* gas-phase reaction InH2(SH) → InH + H2S: transition-state theory on r2SCAN-D4//PBE0-D3(BJ) (remark: not checked against measurements) log10 k∞ (s⁻¹) at 200 °C -5.8, log10 k∞ (s⁻¹) at 300 °C -2.3, log10 k∞ (s⁻¹) at 400 °C 0.1
* gas-phase reaction BCl2(NiPr2) → BCl2(NHiPr) + propene: transition-state theory on r2SCAN-D4//PBE0-D3(BJ) (remark: not checked against measurements) log10 k∞ (s⁻¹) at 200 °C -17.3, log10 k∞ (s⁻¹) at 300 °C -11.7, log10 k∞ (s⁻¹) at 400 °C -7.8
* gas-phase reaction Se(OMe)2 → SeH(OMe) + HCHO: transition-state theory on ωB97M-V//PBE0-D3(BJ) (remark: not checked against measurements) log10 k∞ (s⁻¹) at 200 °C -9.8, log10 k∞ (s⁻¹) at 300 °C -5.8, log10 k∞ (s⁻¹) at 400 °C -2.9
* gas-phase reaction ZnH(SH) → Zn + H2S: transition-state theory on PBE0-D3(BJ) (remark: not checked against measurements) log10 k∞ (s⁻¹) at 200 °C -15.1, log10 k∞ (s⁻¹) at 300 °C -10.1, log10 k∞ (s⁻¹) at 400 °C -6.5
* gas-phase reaction InCl2(NHEt) → InHCl2 + HN=CHMe: transition-state theory on CCSD(T)//PBE0-D3(BJ) (remark: not checked against measurements) log10 k∞ (s⁻¹) at 200 °C -4.0, log10 k∞ (s⁻¹) at 300 °C -1.0, log10 k∞ (s⁻¹) at 400 °C 1.1
* gas-phase reaction GeEt2 → GeHEt + C2H4: transition-state theory on CCSD(T)//PBE0-D3(BJ) (remark: not checked against measurements; the saddle lies below the separated products) log10 k∞ (s⁻¹) at 200 °C 4.9, log10 k∞ (s⁻¹) at 300 °C 6.4, log10 k∞ (s⁻¹) at 400 °C 7.4
* gas-phase reaction SbH2(OMe) → SbH3 + HCHO: transition-state theory on PBE0-D3(BJ) (remark: not checked against measurements) log10 k∞ (s⁻¹) at 200 °C -12.4, log10 k∞ (s⁻¹) at 300 °C -7.9, log10 k∞ (s⁻¹) at 400 °C -4.8
* gas-phase reaction Hf(NEt2)(OMe)3 → HfH(OMe)3 + EtN=CHMe: transition-state theory on ωB97M(2)//PBE0-D3(BJ) (remark: not checked against measurements; the saddle lies below the separated products) log10 k∞ (s⁻¹) at 200 °C -5.9, log10 k∞ (s⁻¹) at 300 °C -2.6, log10 k∞ (s⁻¹) at 400 °C -0.3
* gas-phase reaction SiH3(OEt) → SiH2 + EtOH: transition-state theory on ωB97M(2)//PBE0-D3(BJ) (remark: not checked against measurements) log10 k∞ (s⁻¹) at 200 °C -22.1, log10 k∞ (s⁻¹) at 300 °C -15.8, log10 k∞ (s⁻¹) at 400 °C -11.4
* gas-phase reaction Hf(MeCp)(NMe2)3 → Hf(MeCp)H(NMe2)2 + MeN=CH2: transition-state theory on PBE0-D3(BJ) (remark: not checked against measurements) log10 k∞ (s⁻¹) at 200 °C -10.2, log10 k∞ (s⁻¹) at 300 °C -6.3, log10 k∞ (s⁻¹) at 400 °C -3.4
* gas-phase reaction BiH2(NHMe) → BiH + MeNH2: transition-state theory on ωB97M-V//PBE0-D3(BJ) (remark: not checked against measurements; the products need a change of spin) log10 k∞ (s⁻¹) at 200 °C -3.7, log10 k∞ (s⁻¹) at 300 °C -0.7, log10 k∞ (s⁻¹) at 400 °C 1.4
* the gas-phase reaction SiMe3(NHEt) → SiMe3(NH2) + C2H4: transition-state theory on CCSD(T)//PBE0-D3(BJ) (remark: not checked against measurements) log10 k∞ (s⁻¹) at 200 °C -19.0, log10 k∞ (s⁻¹) at 300 °C -13.4, log10 k∞ (s⁻¹) at 400 °C -9.4
* the gas-phase reaction Si(OMe)3(OEt) → Si(OH)(OMe)3 + C2H4: transition-state theory on PBE0-D3(BJ) (remark: not checked against measurements) log10 k∞ (s⁻¹) at 200 °C -15.3, log10 k∞ (s⁻¹) at 300 °C -10.2, log10 k∞ (s⁻¹) at 400 °C -6.7
* gas-phase reaction InH2(nPr) → InH3 + propene: transition-state theory on r2SCAN-D4//PBE0-D3(BJ) (remark: not checked against measurements) log10 k∞ (s⁻¹) at 200 °C -0.6, log10 k∞ (s⁻¹) at 300 °C 1.7, log10 k∞ (s⁻¹) at 400 °C 3.4
* the gas-phase reaction As(NEt2)3 → As(NHEt)(NEt2)2 + C2H4: transition-state theory on ωB97M-V//PBE0-D3(BJ) (remark: not checked against measurements) log10 k∞ (s⁻¹) at 200 °C -16.2, log10 k∞ (s⁻¹) at 300 °C -11.0, log10 k∞ (s⁻¹) at 400 °C -7.4
* gas-phase reaction Zr(NMe2)3(NEt2) → ZrH(NMe2)3 + EtN=CHMe: transition-state theory on ωB97M(2)//PBE0-D3(BJ) (remark: not checked against measurements; the saddle lies below the separated products) log10 k∞ (s⁻¹) at 200 °C -4.5, log10 k∞ (s⁻¹) at 300 °C -1.5, log10 k∞ (s⁻¹) at 400 °C 0.7
* gas-phase reaction Zn(NiPr2)2 → ZnH(NiPr2) + iPrN=CMe2: transition-state theory on r2SCAN-D4//PBE0-D3(BJ) (remark: not checked against measurements) log10 k∞ (s⁻¹) at 200 °C -4.6, log10 k∞ (s⁻¹) at 300 °C -1.4, log10 k∞ (s⁻¹) at 400 °C 0.8
* gas-phase reaction La(nPr)3 → LaH(nPr)2 + propene: transition-state theory on CCSD(T)//PBE0-D3(BJ) (remark: not checked against measurements; the saddle lies below the separated products) log10 k∞ (s⁻¹) at 200 °C 5.1, log10 k∞ (s⁻¹) at 300 °C 6.6, log10 k∞ (s⁻¹) at 400 °C 7.7
* gas-phase reaction BiH2(NCO) → BiH + HNCO: transition-state theory on CCSD(T)//PBE0-D3(BJ) (remark: not checked against measurements; the products need a change of spin) log10 k∞ (s⁻¹) at 200 °C -3.9, log10 k∞ (s⁻¹) at 300 °C -0.9, log10 k∞ (s⁻¹) at 400 °C 1.3
* gas-phase reaction BiH2Et → BiH + C2H6: transition-state theory on CCSD(T)//PBE0-D3(BJ) (remark: not checked against measurements; a structure keeps a stray imaginary mode; the products need a change of spin) log10 k∞ (s⁻¹) at 200 °C -2.7, log10 k∞ (s⁻¹) at 300 °C 0.1, log10 k∞ (s⁻¹) at 400 °C 2.1
* the gas-phase reaction Sn(OiPr)2 → Sn(OH)(OiPr) + propene: transition-state theory on r2SCAN-D4//PBE0-D3(BJ) (remark: not checked against measurements) log10 k∞ (s⁻¹) at 200 °C -12.0, log10 k∞ (s⁻¹) at 300 °C -7.5, log10 k∞ (s⁻¹) at 400 °C -4.2
* gas-phase reaction Ta(NtBu)(NEtMe)3 → Ta(NtBu)(NHMe)(NEtMe)2 + C2H4: transition-state theory on ωB97M-V//PBE0-D3(BJ) (remark: not checked against measurements) log10 k∞ (s⁻¹) at 200 °C -17.7, log10 k∞ (s⁻¹) at 300 °C -12.3, log10 k∞ (s⁻¹) at 400 °C -8.4
* gas-phase reaction Ti(NMe2)3(OtBu) → Ti(NMe2)3(OH) + Me2C=CH2: transition-state theory on ωB97M-V (remark: not checked against measurements) log10 k∞ (s⁻¹) at 200 °C -13.9, log10 k∞ (s⁻¹) at 300 °C -9.1, log10 k∞ (s⁻¹) at 400 °C -5.7
* gas-phase reaction Zr(iBu)Cl3 → ZrHCl3 + Me2C=CH2: transition-state theory on CCSD(T)//PBE0-D3(BJ) (remark: not checked against measurements; the saddle lies below the separated products) log10 k∞ (s⁻¹) at 200 °C 1.7, log10 k∞ (s⁻¹) at 300 °C 3.7, log10 k∞ (s⁻¹) at 400 °C 5.2
* the gas-phase reaction Ga(iPr)3 → GaH(iPr)2 + propene: transition-state theory on ωB97M(2)//PBE0-D3(BJ) (remark: not checked against measurements) log10 k∞ (s⁻¹) at 200 °C -2.5, log10 k∞ (s⁻¹) at 300 °C 0.2, log10 k∞ (s⁻¹) at 400 °C 2.2
* the gas-phase reaction In(nPr)3 → InH(nPr)2 + propene: transition-state theory on PBE0-D3(BJ) (remark: not checked against measurements) log10 k∞ (s⁻¹) at 200 °C -1.8, log10 k∞ (s⁻¹) at 300 °C 1.0, log10 k∞ (s⁻¹) at 400 °C 2.9
* gas-phase reaction BH2Ph → BH + C6H6: transition-state theory on ωB97M(2)//PBE0-D3(BJ) (remark: not checked against measurements) log10 k∞ (s⁻¹) at 200 °C -32.7, log10 k∞ (s⁻¹) at 300 °C -24.5, log10 k∞ (s⁻¹) at 400 °C -18.8
* the gas-phase reaction SiH3(OEt) → SiH3(OH) + C2H4: transition-state theory on PBE0-D3(BJ) (remark: not checked against measurements) log10 k∞ (s⁻¹) at 200 °C -15.0, log10 k∞ (s⁻¹) at 300 °C -10.0, log10 k∞ (s⁻¹) at 400 °C -6.4
* gas-phase reaction PH2(NiPr2) → PH + HNiPr2: transition-state theory on CCSD(T)//PBE0-D3(BJ) (remark: not checked against measurements; the products need a change of spin) log10 k∞ (s⁻¹) at 200 °C -10.3, log10 k∞ (s⁻¹) at 300 °C -6.1, log10 k∞ (s⁻¹) at 400 °C -3.2
* the gas-phase reaction SnCl3(NEt2) → SnCl3(NHEt) + C2H4: transition-state theory on CCSD(T)//PBE0-D3(BJ) (remark: not checked against measurements) log10 k∞ (s⁻¹) at 200 °C -16.9, log10 k∞ (s⁻¹) at 300 °C -11.6, log10 k∞ (s⁻¹) at 400 °C -7.8
* gas-phase reaction V(OiPr)4 → VH(OiPr)3 + Me2CO: transition-state theory on ωB97M-V//PBE0-D3(BJ) (remark: not checked against measurements; the saddle lies below the separated products) log10 k∞ (s⁻¹) at 200 °C -5.9, log10 k∞ (s⁻¹) at 300 °C -2.5, log10 k∞ (s⁻¹) at 400 °C 0.0
* gas-phase reaction Hf(vinyl)(OMe)3 → HfH(OMe)3 + C2H2: transition-state theory on PBE0-D3(BJ) (remark: not checked against measurements) log10 k∞ (s⁻¹) at 200 °C -10.1, log10 k∞ (s⁻¹) at 300 °C -6.0, log10 k∞ (s⁻¹) at 400 °C -3.1